Calculated properties

dried amorphous SiO2, with strained, exposed Si and 1.4 free OH per nm², C atom (bonded to 3 H and C) of intact adsorbed BuPO3H2, coverage 0.69 per nm² by HSE06 ΔSCF on r²SCAN+rVV10 geometries (remark: not checked against measurements; one small patch, and a learned potential made the glass; the surface is metastable, as it has a lower form; at best metastable, as a reacted form is lower) => core-level C 1s binding-energy shift (relative to C bonded to 3 H and C in gaseous BuPO3H2) 0.22 eV